First-principles data

Formula & System & Method & Remark & Result \\
\hline
(010) 180° domain wall in orthorhombic Pca21 HfO2 & 0% a-axis and +3% b-axis strain transverse to the polar axis, tetragonal pattern maintained, polar layers in registry & r²SCAN+rVV10 & not checked against measurements & wall energy 344.2 mJ/m²; ΔP across the domain wall with O confined to its cation tetrahedron 99.9 μC/cm2; excess thickness due to the domain wall 8 pm \\
180° wall between polar domains on the (21-30) plane of wurtzite AlN & kinked IDB*, kink spacing 2½ cells, migrating by kink motion, +5% biaxial strain perpendicular to the polar axis & LDA on r²SCAN+rVV10 geometries & not checked against measurements & wall energy 222.6 mJ/m²; DW migration barrier (whole wall, one step) 99.1 mJ/m² \\
the 180° domain wall on (31-40) in wurtzite CdS & an IDB* with a kink every 3½ cells, whose step moves those kinks, at -3% biaxial strain across the polar axis & PBEsol & not checked against measurements & wall energy 141.9 mJ/m²; DW migration barrier (whole wall, one step) 66.4 mJ/m²; polarisation difference between the two domains separated by the wall 119.2 μC/cm2 \\
(11-20) 180° domain boundary of R3c LiTaO3 & Y-type domain wall, biaxial strain of +2% (⊥ c) & r²SCAN+rVV10 & not checked against measurements & wall energy 73.1 mJ/m²; DW migration barrier (whole wall, one step) 17.7 mJ/m²; critical field for barrierless motion of the entire domain wall at 0 K 2.2 MV/cm; polarisation difference between the two domains separated by the wall 112.9 μC/cm2; excess thickness due to the domain wall -1 pm; largest Bloch-like polar displacement in the wall 0.01 Å \\
(110) boundary between ferroelectric domains with polarizations 180° apart in tetragonal PbTiO3 & biaxially strained by -1% in the plane perpendicular to the polarization & r²SCAN & not checked against measurements & wall energy 278.5 mJ/m²; DW migration barrier (whole wall, one step) 463.6 mJ/m²; polarisation difference between the two domains separated by the wall 244.9 μC/cm2 \\
(010) 180° domain wall in orthorhombic Pca21 Hf0.5Zr0.5O2 & with the tetragonal pattern reversed and the polar layers in register, which is locally Pbca, cations ordered in planes that alternate along c, at -2% biaxial strain across the polar axis & r²SCAN & not checked against measurements; a lower form on the path isn't counted & wall energy -60.6 mJ/m²; wall-migration energy barrier for a single step of the entire wall, with O moving across the cation plane 188.2 mJ/m² \\
180° wall between polar domains on the (10-10) plane of wurtzite Al0.083In0.917N & zigzag IDB* wall, 1 random configuration, cell size 216 sites & HSE06 on r²SCAN+rVV10 geometries & not checked against measurements & wall energy 216 mJ/m²; mean DW migration barrier, planar wall, per step 415 mJ/m² \\
the 180° domain wall on (10-10) in wurtzite Al0.667Sc0.167Ga0.167N & the zigzag inversion boundary IDB*, one random arrangement of 216 sites & r²SCAN on r²SCAN+rVV10 geometries & not checked against measurements & wall energy 206 mJ/m²; mean DW migration barrier, planar wall, per step 454 mJ/m² \\
the 180° domain wall on (10-10) in wurtzite GaN & the zigzag inversion boundary IDB*, at +1% biaxial strain across the polar axis & HSE06 on r²SCAN+rVV10 geometries & not checked against measurements & wall energy 293.6 mJ/m²; DW migration barrier (whole wall, one step) 511.3 mJ/m² \\
180° wall between polar domains on the (10-10) plane of wurtzite Al0.926Sc0.037B0.037N & zigzag IDB* wall, 1 random configuration, cell size 216 sites & HSE06 on r²SCAN+rVV10 geometries & not checked against measurements & wall energy 232 mJ/m²; mean DW migration barrier, planar wall, per step 516 mJ/m² \\
180° wall between polar domains on the (10-10) plane of wurtzite InN & IDB* model of the zigzag inversion domain boundary, ε11 = ε22 = -4% (3 = polar axis) & PBEsol & not checked against measurements; one structure has almost no gap & wall energy 251.5 mJ/m²; DW migration barrier (whole wall, one step) 558.2 mJ/m² \\
180° wall between polar domains on the (11-20) plane of wurtzite Al0.667Sc0.167Ga0.167N & armchair domain wall, single random-alloy snapshot (240 sites) & r²SCAN on r²SCAN+rVV10 geometries & not checked against measurements & wall energy 255 mJ/m²; mean DW migration barrier, planar wall, per step 255 mJ/m² \\
180° wall between polar domains on the (31-40) plane of wurtzite AlP & kinked IDB*, kink spacing 3½ cells, migrating by kink motion, -3% biaxial strain perpendicular to the polar axis & r²SCAN+rVV10 & not checked against measurements & wall energy 290 mJ/m²; DW migration barrier (whole wall, one step) 143.1 mJ/m²; polarisation difference between the two domains separated by the wall 198.1 μC/cm2 \\
180° wall between polar domains on the (21-30) plane of wurtzite ZnO & kinked IDB*, kink spacing 2½ cells, migrating by kink motion, -3% biaxial strain perpendicular to the polar axis & r²SCAN & not checked against measurements & wall energy 229.3 mJ/m²; DW migration barrier (whole wall, one step) 129.5 mJ/m²; polarisation difference between the two domains separated by the wall 196.0 μC/cm2 \\
180° wall between polar domains on the (11-20) plane of wurtzite ZnS & armchair-type inversion domain boundary, (0001) biaxial strain +2% & HSE06 on r²SCAN+rVV10 geometries & not checked against measurements & wall energy 135.2 mJ/m²; DW migration barrier (whole wall, one step) 114.1 mJ/m² \\
180° wall between polar domains on the (10-10) plane of wurtzite Al0.926Ca0.037Hf0.037N & zigzag IDB* wall, 1 random configuration, cell size 216 sites & r²SCAN+rVV10 & not checked against measurements & wall energy 215 mJ/m²; mean DW migration barrier, planar wall, per step 488 mJ/m² \\